* orthorhombic ordered Ta1.5Nb1.5Ga (Pmm2): PBEsol lattice constant a 5.068 Å, unit-cell edge length b 5.182 Å, unit-cell parameter c 5.126 Å, density ρ 11.86 g cm⁻³, average nearest-neighbor distance ⟨d_NN⟩ 2.612 Å
* trigonal Ge3Ni4Pt3Si (P3m1), (0001) biaxial strain, ε = -0.8%: MACE-MPA-0 (machine-learned potential) volume 14.5 Å^3/atom